Calculated properties

When LuNi2Si2 (I4/mmm) is calculated with HSE06 (remark: not checked against measurements), the ballistic conductance per unit area across the (001) plane is 0.907 ×10¹⁵ S/m², the ballistic conductance per unit area across the (100) plane is 0.690 ×10¹⁵ S/m², the ballistic conductance per unit area across the (110) plane is 0.657 ×10¹⁵ S/m², the ballistic conductance per unit area across the (101) plane is 0.744 ×10¹⁵ S/m², the ballistic conductance per unit area across the (111) plane is 0.688 ×10¹⁵ S/m² and the ballistic conductance per area, mean over all planes is 0.776 ×10¹⁵ S/m².